With ωB97M-V//ωB97X-D3(BJ), we obtain for the gas-phase dissociation In(tBu)2⁺ → In(tBu) + tBu⁺ (remark: not checked against measurements) a fragmentation energy at 0 K of 1.80 eV.
Calculations on the gas-phase dissociation AlMe2(NMe2)⁻ → AlMe2 + NMe2⁻ with ωB97M-V//ωB97X-D3(BJ) (remark: not checked against measurements; the ion is at best metastable) yield a fragmentation energy at 0 K of 3.35 eV.
With ωB97M-V//ωB97X-D3(BJ), we obtain for the breakup of the free negative ion RuH2Cl⁻ into RuHCl⁻ and H fragments (remark: not checked against measurements) a fragmentation energy at 0 K of 2.59 eV.
With ωB97M-V//ωB97X-D3(BJ), we obtain for the gas-phase fragmentation [ZrF4(OH2)]⁻ (weakly associated fragments) → [ZrF4]⁻ + H2O (remark: not checked against measurements) a fragmentation energy at 0 K of 0.47 eV.
With ωB97M-V//ωB97X-D3(BJ), we obtain for the removal of one neutral chlorine atom from a free, rearranged BClI2⁺ ion to leave BI2⁺ (remark: not checked against measurements) a fragmentation energy at 0 K of 2.42 eV.
With ωB97M-V//ωB97X-D3(BJ), we obtain for the gas-phase dissociation nOctSH⁺ → CH3CH2CH2CH2CH2CH2CH2 + CH2SH⁺ (parent molecule: 1-octanethiol) (remark: not checked against measurements) a fragmentation energy at 0 K of 2.36 eV.
Calculations on the gas-phase dissociation Sn(dmamp)⁻ (rearranged) → Sn + dmamp⁻ (dmamp: 1-dimethylamino-2-methyl-2-propoxo) with ωB97M-V//ωB97X-D3(BJ) (remark: not checked against measurements; an atom's spin-orbit lowering may be too small) yield a fragmentation energy at 0 K of 2.21 eV.
Calculations on cleavage of free IrF(NH2)⁺ into IrF and NH2 with the charge remaining on IrF with ωB97M-V//ωB97X-D3(BJ) (remark: not checked against measurements) yield a fragmentation energy at 0 K of 3.92 eV.